DFT results

NbSi2C3 [P3m1]; GGA-PBEsol; average volume per atom: 11.5 Å3/atom
VTa$_2$N$_3$ (vanadium tantalum nitride) [R32], constrained to the VW$_2$N$_3$ lattice; HSE12; density of states within about 0.2 eV of the Fermi energy: 0.019 states/eV per atom
ZnSeF [C2], +2.4% biaxial strain in the (001) plane; r2SCAN+D3(BJ)-ATM; average volume per atom: 20.9 Å3/atom
Sc3ZnN [Pm-3m]; r²SCAN (remark: without LO-TO splitting); highest Γ-point phonon frequency: 471 cm-1
NbPt intermetallic [P2/m]; r²SCAN; formation energy per atom: -0.71 eV per atom
MgMoNi2C [P4/mmm]; GGA-PBEsol; calculated density: 6.885 g/cc; average nearest-neighbor distance: 2.104 Å; unit cell dimension a: 3.844 Å; c: 4.076 Å; mean bond length between the Mo site and its 2 nearest neighbours: 2.038 Å
Ba2 S2 Se1 [C2/m]; HSE; calculated minimum direct energy gap: 2.584 eV
As4 In6 P1 Sb1 [P3m1]; r²SCAN (remark: without LO-TO splitting); highest Γ-point phonon frequency: 310 cm-1
CrAl$_2$ScN (chromium aluminum scandium nitride) [P4/mmm]; PBEsol+DMFT; largest long-lived d-shell local moment in the paramagnetic state: 1.403 μ_B; instantaneous d-shell moment (maximum over sites): 2.429 μ_B; quasiparticle mass enhancement: 1.879
As4 Ge3 [P$\bar{4}$3m]; r²SCAN; formation energy per atom: -0.01 eV per atom
Mg$_2$HgZn$_3$Te$_6$ (magnesium mercury zinc telluride) [P3m1]; r²SCAN; formation energy per atom: -0.65 eV per atom
HfRhBi intermetallic [F$\bar{4}$3m]; PET-OMAD-S (machine-learned potential); G$_{VRH}$: 53.73 GPa; isotropic Young's modulus in the Voigt–Reuss–Hill (VRH) scheme: 142.2 GPa; stiffness matrix element C11: 206.9 GPa; stiffness matrix element C12: 97.47 GPa; stiffness matrix element C44: 53.07 GPa; polycrystalline Poisson's ratio ν (Hill average): 0.323
Sb2OS2 [Cmc21]; MACE-MPA-0+D3(BJ) (machine-learned potential); formation energy per atom: -0.72 eV per atom
CoRhFeGa [Pmmm]; MACE-MPA-0 (machine-learned potential); average volume per atom: 13.0 Å3/atom
Sr$_3$Mg$_2$CoO$_6$ (strontium magnesium cobalt oxide) [C2]; evGW@r2SCAN; calculated band gap: 3.26 eV
Cu2 Ge1 Hg1 S2 Te2 [Fmm2]; GGA-PBEsol (remark: without LO-TO splitting); highest Γ-point phonon frequency: 306 cm-1